Crystal	System	Functional	Remark	Result
reaction Ni(dmap)2* → Ni(CH3N(CH3)CH2C(CH3)O)(dmap)* + H* on Al/Ni-terminated NiAl(110) precovered with 4.9 Al(CH3) per nm²	1.64 nm² cell, dmap: 1-dimethylamino-2-propoxide	harmonic transition-state theory on RPBE//rev-vdW-DF2	the layer rearranges into a higher form than its reference, and a lower one may exist; an adsorbed state may be short-lived; the barrier may be too high, as the path starts above the reactants' lowest state; the reactant is unbound in this method, so this means little	log10(k_f/s⁻¹) at 200 °C -8.6; log10(k_f/s⁻¹) at 300 °C -5.1; log10(k_f/s⁻¹) at 400 °C -2.5
surface reaction SiH3N(CH3)2_ad → SiH2N(CH3)2_ad + H_ad on Si-terminated WSi2(112) (tetragonal phase) in the presence of 12.9 coadsorbed O per nm²	lateral cell area: 1.24 nm²	harmonic transition-state theory on optB88-vdW//rev-vdW-DF2	the same calculation in rev-vdW-DF2 missed its lab check on clean surfaces' barriers; the surface itself rearranges; may include a further rebuilding of the surface; may be too fast, as any rise to the separated fragments isn't counted	log10(k_f/s⁻¹) at 200 °C -1.1; log10(k_f/s⁻¹) at 300 °C 1.3; log10(k_f/s⁻¹) at 400 °C 3.0
reaction Si2H6* → 2 SiH3* on Ni/Si-terminated NiSi(111) precovered with 1.9 (EtCp) per nm²	lateral cell area: 1.54 nm²	harmonic transition-state theory on rev-vdW-DF2	this method missed its lab check on clean surfaces' barriers; the barrier may be far too high, as the top wasn't joined to the reactant; no saddle, as the path falls straight to the products	log10(k_f/s⁻¹) at 200 °C 6.5; log10(k_f/s⁻¹) at 300 °C 7.1; log10(k_f/s⁻¹) at 400 °C 7.5; log10 of the reverse rate constant in s⁻¹ at 300 °C, per site at unit coverages -3.7
reaction AlH3(N(CH3)3)* → AlH3* + N(CH3)3* on Al/Co-terminated CoAl(110) precovered with 3.3 PF3 per nm²	lateral cell area: 0.91 nm²	harmonic transition-state theory on RPBE//rev-vdW-DF2	no saddle, and the path may rise further; may be too fast, as any rise to the separated fragments isn't counted	log10(k_f/s⁻¹) at 200 °C 11.6; log10(k_f/s⁻¹) at 300 °C 12.1; log10(k_f/s⁻¹) at 400 °C 12.6; log10 γ (reaction probability per gas-phase collision with the surface, no blocking by the layer, 300 °C) 0.0
MoN(PF3)* → Mo(PF3)* + N* on the Mo/N-terminated β-Mo2N(001) surface	-	harmonic transition-state theory on RPBE//rev-vdW-DF2	a ligand is bound by another atom than usual	log10(k_f/s⁻¹) at 200 °C 2.3; log10(k_f/s⁻¹) at 300 °C 4.1; log10(k_f/s⁻¹) at 400 °C 5.4
surface reaction SiH3Cl_ad → SiH3_ad + Cl_ad on Si-terminated MoSi2(112) (tetragonal phase) in the presence of 6.5 coadsorbed Br per nm²	lateral cell area: 1.24 nm²	harmonic transition-state theory on optB88-vdW//rev-vdW-DF2	the same calculation in rev-vdW-DF2 missed its lab check on clean surfaces' barriers; the surface itself rearranges; the layer has a lower arrangement that the search missed; the barrier may be too high, as the path starts above the reactants' lowest state; the layer rearranges into a higher form than its reference, and a lower one may exist	log10(k_f/s⁻¹) at 200 °C -10.5; log10(k_f/s⁻¹) at 300 °C -6.6; log10(k_f/s⁻¹) at 400 °C -3.8
loss of one H atom from adsorbed HCHO to the Ru(0001) surface, leaving HCO* and H*, at a chlorine precoverage of 5.9 atoms per nm²	lateral cell area: 1.02 nm²	harmonic transition-state theory on rev-vdW-DF2	this method missed its lab check on clean surfaces' barriers	log10(k_f/s⁻¹) at 200 °C 13.0; log10(k_f/s⁻¹) at 300 °C 13.1; log10(k_f/s⁻¹) at 400 °C 13.1; log10 of the reverse rate constant in s⁻¹ at 300 °C, per site at unit coverages 7.0
reaction Al(CH3CH(CH2)CH3)(EtCp)* → Al(EtCp)* + CH3CH(CH2)CH3* on Al-terminated Ni2Al3(10-11)	-	harmonic transition-state theory on r2SCAN+rVV10//rev-vdW-DF2	the same calculation in rev-vdW-DF2 missed its lab check on barriers; an adsorbate's ring lies on the surface, and has nearly left its metal	log10(k_f/s⁻¹) at 200 °C 7.3; log10(k_f/s⁻¹) at 300 °C 8.3; log10(k_f/s⁻¹) at 400 °C 8.9
the reaction Ir(acac)(CO)2* → Ir(CH3C(O)CC(CH3)O)(CO)2* + H* on Ir(211) precovered with 2.2 B per nm²	1.82 nm² cell, acac: acetylacetonate	harmonic transition-state theory on rev-vdW-DF2	this method missed its lab check on clean surfaces' barriers; may be too fast, as any rise to the separated fragments isn't counted	log10(k_f/s⁻¹) at 200 °C 3.1; log10(k_f/s⁻¹) at 300 °C 4.7; log10(k_f/s⁻¹) at 400 °C 5.8; log10 of the fraction of gas-phase collisions with the surface that lead to reaction at 300 °C 0.0
elementary step Ni(CH2CHCH2)2* → Ni(CH2CHCH2)(CH2CHCH)* + H* on δ-phase Ni2Si(100) in the b < a < c axis setting (Ni termination) with Cl pre-adsorbed at 5.7 per nm²	lateral cell area: 1.05 nm²	harmonic transition-state theory on rev-vdW-DF2	this method missed its lab check on clean surfaces' barriers; may be too fast, as any rise to the separated fragments isn't counted	log10(k_f/s⁻¹) at 200 °C 3.2; log10(k_f/s⁻¹) at 300 °C 4.9; log10(k_f/s⁻¹) at 400 °C 6.1; log10 γ (reaction probability per gas-phase collision with the surface, no blocking by the layer, 300 °C) -0.2
surface reaction Al(CH3)2Cl(ads) → Al(CH3)Cl(ads) + CH3(ads) on Al/Rh-terminated RhAl(110) with preadsorbed Rh at a coverage of 15.8 nm⁻²	lateral cell area: 1.01 nm²	harmonic transition-state theory on RPBE//rev-vdW-DF2	an adsorbed state may be short-lived; it may split as it lands; no saddle, as the path falls straight to the products; may be too fast, as any rise to the separated fragments isn't counted	log10(k_f/s⁻¹) at 200 °C 13.0; log10(k_f/s⁻¹) at 300 °C 13.1; log10(k_f/s⁻¹) at 400 °C 13.1
the reaction cyclo[C(CH)CHCHCHCH]* + O* → cyclo[C(C)CHCHCHCH]* + OH* on Rh(100)	-	harmonic transition-state theory on r2SCAN+rVV10//rev-vdW-DF2	the same calculation in rev-vdW-DF2 missed its lab check on barriers	common logarithm of the rate constant of the forward reaction in s⁻¹ per site, at 200 °C and unit coverages 1.2; common logarithm of the rate constant of the forward reaction in s⁻¹ per site, at 300 °C and unit coverages 3.2; common logarithm of the rate constant of the forward reaction in s⁻¹ per site, at 400 °C and unit coverages 4.6; log10 of the reverse rate constant in s⁻¹ at 300 °C, per site at unit coverages 2.1
the reaction Hf(MeCp)2(CH3)* → Hf(MeCp)2* + CH3* on Si-terminated HfSi(210) (axes b < c < a)	-	harmonic transition-state theory on rev-vdW-DF2	this method missed its lab check on barriers	log10(k_f/s⁻¹) at 200 °C 2.1; log10(k_f/s⁻¹) at 300 °C 3.9; log10(k_f/s⁻¹) at 400 °C 5.1; log10 of the reverse rate constant in s⁻¹ at 300 °C, per site at unit coverages 10.4
the reaction SiH2Cl2* → SiHCl2* + H* on Si-terminated PtSi(011) (axes b < a < c) precovered with 6.3 Cl per nm²	1.58 nm² cell	harmonic transition-state theory on rev-vdW-DF2	this method missed its lab check on clean surfaces' barriers; the surface itself rearranges	log10(k_f/s⁻¹) at 200 °C 1.6; log10(k_f/s⁻¹) at 300 °C 3.3; log10(k_f/s⁻¹) at 400 °C 4.4; log10 of the reverse rate constant in s⁻¹ at 300 °C, per site at unit coverages 5.5; log10 γ (reaction probability per gas-phase collision with the surface, no blocking by the layer, 300 °C) -10.7
step in which adsorbed cyclo[CH2CH2CH2CH2CH] gives up H to the Al/Cu-terminated η2-CuAl(001) surface (axes b < c < a), leaving cyclo[CH2CH2CH2CHCH]*	-	harmonic transition-state theory on r2SCAN+rVV10//rev-vdW-DF2	the same calculation in rev-vdW-DF2 missed its lab check on barriers	log10(k_f/s⁻¹) at 200 °C 1.5; log10(k_f/s⁻¹) at 300 °C 3.5; log10(k_f/s⁻¹) at 400 °C 5.0; log10 of the reverse rate constant in s⁻¹ at 300 °C, per site at unit coverages 5.3
reaction Ti(N(CH3)2)3Cp(NH)* → Ti(N(CH3)2)3(Cp)* + NH* on N/Ti-terminated TiN(100)	-	harmonic transition-state theory on optB88-vdW//rev-vdW-DF2	the same calculation in rev-vdW-DF2 missed its lab check on barriers; a much lower path may exist	log10(k_f/s⁻¹) at 200 °C -3.5; log10(k_f/s⁻¹) at 300 °C 0.0; log10(k_f/s⁻¹) at 400 °C 2.4; log10 of the reverse rate constant in s⁻¹ at 300 °C, per site at unit coverages 5.6